Q: What does rev-vdW-DF2 on r2SCAN+rVV10 geometries give for one Mo atom on free-standing monolayer 1H-MoS2 with a vacancy of one Mo and three of its S neighbours (cut from the upper face) (remark: the same calculation in r2SCAN+rVV10 missed its lab check)?
A: The −ΔE_ads at the most stable site, relative to the free atom is 7.85 eV and the energy at the most stable site relative to an adatom on the pristine sheet is -6.15 eV.

Q: What does transition-state theory on r2SCAN+rVV10 (no better than guessing on published processes) give for the initial uptake of AsH3 with no inhibitor on bare Si(100)-p(2x2) slab with buckled dimers compared with an amorphous HfO₂ slab terminated by 6.7 OH per nm² (precursor supplied at 10 Pa) (remark: this method missed its lab check on sticking probabilities; first steps on ideal surfaces, not a film's selectivity; one patch of a glass that a learned potential made; the limits are for a further step that takes 1 s or no time; this approach missed its lab check on selectivity; uptake on HfO2 may be too low)?
A: The lower bound on log10 of the ratio of the uptake rate on bare Si to that on HfO₂ at 400 °C is 4.9, the lower bound on log10 of the ratio of the uptake rate on bare Si to that on HfO₂ at 500 °C is 3.7, the lower bound on log10 of the ratio of the uptake rate on bare Si to that on HfO₂ at 600 °C is 1.9, the upper limit at 400 °C of log10(uptake rate on bare Si / uptake rate on HfO₂) is 17.0, the upper limit at 500 °C of log10(uptake rate on bare Si / uptake rate on HfO₂) is 14.3 and the upper limit at 600 °C of log10(uptake rate on bare Si / uptake rate on HfO₂) is 13.7.